SrPdBr$_{6}$ in R$\bar{3}$, rhombohedral by LDA => minimum optical phonon frequency ω$_{min}$ at the Γ point (imaginary modes negative) 40.21 1/cm
Y$_{8}$CoAg$_{2}$ in C2/m, monoclinic by MACE-MPA-0 (machine-learned potential) => minimum optical phonon frequency ω$_{min}$ at the Γ point (imaginary modes negative) 21.26 1/cm
V$_{6}$NiBi$_{2}$ in P$\bar{6}$2m, hexagonal by r²SCAN => minimum optical phonon frequency ω$_{min}$ at the Γ point (imaginary modes negative) -84.38 1/cm
RbVN$_{2}$ in Fd$\bar{3}$m, cubic by PBEsol => minimum optical phonon frequency ω$_{min}$ at the Γ point (imaginary modes negative) -107.5 1/cm, refractive index difference n$_{e}$ − n$_{o}$ 0.000
Co$_{3}$GeSi in Cmcm, orthorhombic by PET-OMat-S (machine-learned potential) => minimum optical phonon frequency ω$_{min}$ at the Γ point (imaginary modes negative) 86.86 1/cm
BaMn$_{2}$O$_{8}$ in P$\bar{3}$m1, trigonal by PET-OMat-S+D3(BJ) (machine-learned potential) => minimum optical phonon frequency ω$_{min}$ at the Γ point (imaginary modes negative) 14.56 1/cm
PdAg$_{4}$Zn$_{4}$ in I4/mmm, tetragonal by PBEsol => minimum optical phonon frequency ω$_{min}$ at the Γ point (imaginary modes negative) 51.25 1/cm
C$_{6}$H$_{3}$I$_{3}$ in P2$_{1}$2$_{1}$2$_{1}$, orthorhombic by PET-MAD-S 1.6+D3(BJ) (machine-learned potential) => minimum optical phonon frequency ω$_{min}$ at the Γ point (imaginary modes negative) 15.11 1/cm
Li2BeSn in F-43m by LDA => minimum optical phonon frequency ω$_{min}$ at the Γ point (imaginary modes negative) 266.0 1/cm
Nb$_{4}$W$_{2}$CoAg in R$\bar{3}$m, rhombohedral by PBEsol => minimum optical phonon frequency ω$_{min}$ at the Γ point (imaginary modes negative) 99.35 1/cm
Fe$_{4}$CuPd$_{2}$Ni in P4/mmm, tetragonal by EAM (force field) => minimum optical phonon frequency ω$_{min}$ at the Γ point (imaginary modes negative) 88.12 1/cm
SrAg$_{2}$SeTe in P3m1, trigonal by PET-OMAD-S (machine-learned potential) => minimum optical phonon frequency ω$_{min}$ at the Γ point (imaginary modes negative) 42.72 1/cm
In4SnSb2Se in I-42m by PBEsol => minimum optical phonon frequency ω$_{min}$ at the Γ point (imaginary modes negative) 37.04 1/cm
C12H10N2Te2 in P1, at 4.5 GPa by PET-OMAD-S+D3(BJ) (machine-learned potential) => minimum optical phonon frequency ω$_{min}$ at the Γ point (imaginary modes negative) 62.84 1/cm
LaGe$_{2}$BiO$_{6}$ in R$\bar{3}$m, rhombohedral by PET-OMat-S (machine-learned potential) => minimum optical phonon frequency ω$_{min}$ at the Γ point (imaginary modes negative) 62.91 1/cm
SnSi$_{6}$C$_{3}$Ge$_{4}$ in R3m, rhombohedral by PET-MAD-S 1.6 (machine-learned potential) => minimum optical phonon frequency ω$_{min}$ at the Γ point (imaginary modes negative) 44.23 1/cm
Na$_{2}$SeCl$_{2}$Br$_{4}$ in I4/m, tetragonal by MACE-MPA-0+D3(BJ) (machine-learned potential) => minimum optical phonon frequency ω$_{min}$ at the Γ point (imaginary modes negative) -58.28 1/cm
Tl$_{4}$Bi$_{3}$Sb in I4/mmm, tetragonal by HSE06 => minimum optical phonon frequency ω$_{min}$ at the Γ point (imaginary modes negative) -87.09 1/cm
2H-AlP, -0.75% biaxial strain in the (0001) plane by PBEsol => minimum optical phonon frequency ω$_{min}$ at the Γ point (imaginary modes negative) 97.98 1/cm, mean clamped-ion dielectric constant 8.416, n$_{∞}$ (orientational average) 2.901, refractive index difference n$_{e}$ − n$_{o}$ 0.074; vs experiment: unstrained AlP (zincblende, F-43m): electronic permittivity 7.6 (300 K), refractive index 3 (298 K)
TaPt$_{6}$Ge in P4/mmm, tetragonal by PBEsol => minimum optical phonon frequency ω$_{min}$ at the Γ point (imaginary modes negative) 49.53 1/cm
SiGe in P-6m2, +1.5% biaxial strain in the (10-10) plane, other dimensions held by r²SCAN => minimum optical phonon frequency ω$_{min}$ at the Γ point (imaginary modes negative) 66.75 1/cm
Ta$_{5}$Co in P4/mmm, tetragonal by MACE-MPA-0 (machine-learned potential) => minimum optical phonon frequency ω$_{min}$ at the Γ point (imaginary modes negative) 49.22 1/cm
ZrB12 in Fm-3m, -1.2% biaxial strain in the (111) plane by HSE06 => minimum optical phonon frequency ω$_{min}$ at the Γ point (imaginary modes negative) 190.5 1/cm
BeCd$_{3}$Se$_{2}$Te$_{2}$ in Pmm2, orthorhombic by SG4 => minimum optical phonon frequency ω$_{min}$ at the Γ point (imaginary modes negative) 26.27 1/cm, strong-absorption onset (α = 10 μm⁻¹) 2.168 eV, 589 nm reflectivity 29.07 %, refractive index at 589 nm 3.282, optical constant k at λ = 589 nm 0.417, refractive index at 193 nm 1.612